Simulation summary

According to DFT (PBEsol), CuPt-ordered InAs₀.₅Sb₀.₅ in R3m, #160 has a relative energy E_rel (reference: P4/nmm structure) of -110.5 meV/atom.

At the EAM (force field) level, CoNi in Pm3̄m, #221 shows a relative energy E_rel (reference: P4/nmm structure) of 335.8 meV/atom.

According to HSE06 hybrid DFT, PbO in F4̄3m, #216 (remark: doubtful: it includes the strain energy of another functional's geometry) has a relative energy E_rel (reference: P4/nmm structure) of 300.6 meV/atom.

According to RPA@PBEsol, CoNiCu in P3m1, #156 (remark: doubtful: it includes the strain energy of another functional's geometry) has a relative energy E_rel (reference: P4/nmm structure) of 35.95 meV/atom.

According to RPA@r2SCAN, WC in P2₁3, #198 has a relative energy E_rel (reference: P4/nmm structure) of 507.1 meV/atom.

At the PET-OMAD-S (machine-learned potential) level, HfMoNb in I4mm, #107 shows a relative energy E_rel (reference: P4/nmm structure) of -3.13 meV/atom.

At the LAK level, Zr2Si in P-62m (remark: doubtful: it includes the strain energy of another functional's geometry) shows a relative energy E_rel (reference: P4/nmm structure) of -101.7 meV/atom.

According to PET-OMat-S (machine-learned potential), SnS in P4/nmm (started as Cmce) (remark: doubtful: it includes the strain energy of another functional's geometry) has a relative energy E_rel (reference: P4/nmm structure) of 0.13 meV/atom.